First-principles data

YAgSnTe3 (space group No. 11) by PBEsol -> volume per atom 29.1 Å³/atom
kyanite (Al2SiO5) (space group No. 2), Pt atom occupying an Al lattice site (PtAl) (site 4 of 4), on 1 of 8 sublattice sites by r2SCAN -> computed energy gap between occupied and unoccupied states 1.184 eV
Y2S3 (space group No. 62) by GAM (remark: doubtful: it includes the strain energy of another functional's geometry) -> ΔH_f -1.64 eV/atom; vs measured: Y2S3 (P21/m): formation enthalpy = -1180 kJ/mol (298 K)
Sc5Pd4Al (space group P4/mmm), (110) surface, 9.3 Å film by r2SCAN+SOC -> work function Φ 3.65 eV
Sn3GeSi6 (space group No. 8), neutral Sn vacancy (VSn) (site 1 of 3), 30-atom supercell by vdW-DF2 (remark: doubtful) -> total spin moment per cell 0.222 μ_B, maximum local spin moment 0.042 μ_B
Sn3Si6C (space group No. 44), (0 1 0) surface plane, film thickness 5.9 Å by r2SCAN+D3(BJ) (remark: doubtful) -> work function Φ 4.68 eV
Zr2Mo3Si4 (space group No. 14), neutral Ar interstitial (Ar_i), 36-atom supercell by HSE06 -> DOS near E_F (about ±0.4 eV) 0.419 states/eV per atom
Fe2Co3Pt5 (space group No. 123) by PBEsol -> c13 180.2 GPa, c33 349.3 GPa, c44 141.7 GPa, maximum local spin moment 2.898 μ_B, VRH Poisson's ratio 0.291, speed of sound (longitudinal, polycrystalline) 5.011 km s⁻¹